Ca3EuP2Br2 (Pm)
functional: hybrid DFT (HSE06)
computed bandgap: 1.2 eV

(110) FePd$_2$Cu surface (No. 123), film thickness 5.8 Å
functional: hybrid DFT (HSE06)
computed bandgap: 0.0 eV

YIrZn (Cmcm), (100) surface, 4.1 Å film
functional: HSEsol
computed bandgap: 0.0 eV

SiO$_2$ (No. 12)
functional: hybrid DFT (HSE06)
computed bandgap: 8.0 eV
expt.: SiO2 (phase not stated): band gap = 8.8 eV (approximate value)

(010) CsMgInAs$_2$ surface (No. 12), film thickness 6.6 Å
functional: MS0
computed bandgap: 0.0 eV

Ti$_8$FeCo$_3$In$_4$ (No. 1)
functional: HSE03
computed bandgap: 0.0 eV

Ag$_2$HgSnS$_2$Se$_2$ (No. 1)
functional: hybrid DFT (HSE06)
computed bandgap: 0.5 eV

Co (P6/mmm), (0001) surface, 10.4 Å film
functional: hybrid DFT (HSE06)
computed bandgap: 0.0 eV
expt.: bulk Co (phase not stated): band gap = 0 eV (a metal, no gap)

(100) ZrCo$_2$As$_2$ surface (No. 129), film thickness 7.9 Å
functional: DFT (r2SCAN)
computed bandgap: 0.0 eV

La$_4$PSe$_2$S (No. 139)
functional: HSE12s
computed bandgap: 0.0 eV

SrS (P63/mmc)
functional: DSH
computed bandgap: 3.7 eV
expt.: SrS (Fm-3m): band gap = 4.1 eV (298 K)

(100) La$_4$CoBi$_2$ surface (No. 139), film thickness 12.4 Å
functional: DFT (r2SCAN)
computed bandgap: 0.0 eV